{"formula": "tetragonal MoAl4", "sg": "I4/m, no. 87", "case": "(100) face, film 13.1 angstroms in thickness", "xc": "r2SCAN", "DOS near E_F (about ±0.2 eV) [states/eV per atom]": 0.438}
{"formula": "hexagonal Cu3Sn", "sg": "P63/mmc, no. 194", "case": "(11-20) face, film 13.7 angstroms in thickness", "xc": "PBEsol", "DOS near E_F (about ±0.2 eV) [states/eV per atom]": 0.338}
{"formula": "tin", "case": "(110)-oriented film, ca. 8 Å thick, outermost tin exchanged for germanium", "xc": "HSE06", "remark": "doubtful", "DOS near E_F (about ±0.2 eV) [states/eV per atom]": 0.384}
{"formula": "hexagonal LuAuIn", "sg": "P-62m, no. 189", "case": "(10-10) face, film 20.0 angstroms in thickness", "xc": "r2SCAN", "DOS near E_F (about ±0.2 eV) [states/eV per atom]": 0.389}